compound & symmetry & theory & In$_2$GaSb$_3$–Al$_2$GaSb$_3$ mixing energy (Cc endmembers as reference) [meV/atom] \\
\hline
triclinic Ga$_2$In$_3$AlSb$_6$ & P1, #1 & PBE & 3.519 \\